PdLaSi (P63/mmc), As atom occupying a Si lattice site (As_Si), 1 of 8 replaced by DFT-PBEsol => substitutional energy -1.03 eV
D022 TaPd3 (I4/mmm), Ti substituting for Pd (site 1 of 2), 1 in 27 by DFT-PBEsol => substitutional energy 0.68 eV
Au8Ti (I4/mmm), Cu atom occupying an Au lattice site (Cu_Au) (next to 11 Au and 1 Ti), 1 of 24 replaced by DFT-HSE06 => substitutional energy -0.10 eV
ilmenite CdSnO3 (R-3), V substituting for Sn, 1 in 8 by DFT-HSE06 (remark: doubtful: it includes the strain energy of another functional's geometry) => substitutional energy -2.41 eV